First-principles data

formula, functional, depth of the first electron [eV], relaxation energy of the first electron [eV], optical depth of the first electron [eV], binding energy [eV]
polar HfO2 with a vacant four-coordinated site next to tin and magnesium at a relative chemical potential Δμ(O) of −3 eV, HSE, 2.52, 1.49, 4.01, 1.69